Calculated properties

1. trigonal Ti3NbSn2N2 (P3m1): r2SCAN field gradient Vzz (Nb) 1.71 ×10²¹ V/m², field gradient's asymmetry (Nb) 0.00, quadrupole coupling size (Nb) 13.2 MHz, highest NQR line (Nb) 2.20 MHz
2. tetragonal Al2AsSe4 (P4/nnc): r2SCAN+rVV10 shear modulus 23.5 GPa, Young's modulus 56.1 GPa, Poisson ratio 0.19, density 4.23 g/cm³, hydrostatic bulk modulus 28.5 GPa, universal anisotropy index 0.58
3. Ca3Pd4Ga2 (C2/m): r2SCAN field gradient Vzz (Ga) 9.25 ×10²¹ V/m², field gradient's asymmetry (Ga) 0.21, quadrupole coupling size (Ga) 38.2 MHz, highest NQR line (Ga) 19.3 MHz
4. orthorhombic RbHClF (Ima2): r2SCAN electron mass (along a) 0.48 m_e, electron mass (along b) 0.48 m_e, electron mass (along c) 0.49 m_e
5. tetragonal Zr4NbGa3 (I4/mcm): r2SCAN (remark: metallic, and in good metals electrons carry most of the heat) bulk over shear modulus 2.21, longitudinal sound speed 5.24 km/s, transverse sound speed 2.79 km/s, mean sound speed 3.11 km/s, Debye temperature 346 K, minimum lattice thermal conductivity 0.84 W/(m K)
6. hexagonal Mg3CoPd2In3 (P-62m): r2SCAN quadrupole coupling size (Co) 75.2 MHz, highest NQR line (Co) 16.1 MHz, field gradient Vzz (Pd) -0.40 ×10²¹ V/m², field gradient's asymmetry (Pd) 0.73, quadrupole coupling size (Pd) 6.39 MHz, highest NQR line (Pd) 1.77 MHz
7. tetragonal ScPd9Al2 (P4/mmm): r2SCAN unscreened plasma energy of free electrons 4.21 eV, least unscreened plasma energy over polarisations 3.39 eV, sunlight absorbed by an opaque piece 39 %, daylight through a 10 nm film 15 %, width of hyperbolic range 0.00 eV, mean interband ε2 from 800 to 2500 nm 36
8. tetragonal Fe2IrZn (P4/mmm): r2SCAN net magnetic moment 1.61 μB/atom